DFT-r2SCAN predicts that Sr₂PdPt₃Ge₄ [P4̄m2, no. 115] has a plasma frequency of 4.62 eV, an rms Fermi velocity ⟨v_F²⟩^(1/2) of 6.11 ×10⁵ m/s, a product of resistivity and mean free path of 14.4 ×10⁻¹⁶ Ω m², a min. plasma freq. of 2.82 eV, a highest plasma frequency ωp in any direction of 5.29 eV and a resistivity × MFP along the best axis of 10.7 ×10⁻¹⁶ Ω m².

DFT-r2SCAN gives La₂CoAu [R3̄m, no. 166] a plasma frequency of 3.24 eV, an rms Fermi velocity ⟨v_F²⟩^(1/2) of 4.93 ×10⁵ m/s, a product of resistivity and mean free path of 25.0 ×10⁻¹⁶ Ω m², a min. plasma freq. of 3.03 eV, a highest plasma frequency ωp in any direction of 3.61 eV and a resistivity × MFP along the best axis of 19.5 ×10⁻¹⁶ Ω m².

DFT-r2SCAN predicts that YCr₂SiC [Cmcm, no. 63] has a plasma frequency of 2.08 eV, an rms Fermi velocity ⟨v_F²⟩^(1/2) of 2.47 ×10⁵ m/s, a product of resistivity and mean free path of 29.8 ×10⁻¹⁶ Ω m², a min. plasma freq. of 2.01 eV, a highest plasma frequency ωp in any direction of 2.13 eV and a resistivity × MFP along the best axis of 27.3 ×10⁻¹⁶ Ω m².

DFT-r2SCAN gives HfVP [Pnma, no. 62] a plasma frequency of 2.80 eV, an rms Fermi velocity ⟨v_F²⟩^(1/2) of 3.32 ×10⁵ m/s, a product of resistivity and mean free path of 22.2 ×10⁻¹⁶ Ω m², a min. plasma freq. of 2.57 eV, a highest plasma frequency ωp in any direction of 2.92 eV and a resistivity × MFP along the best axis of 20.0 ×10⁻¹⁶ Ω m².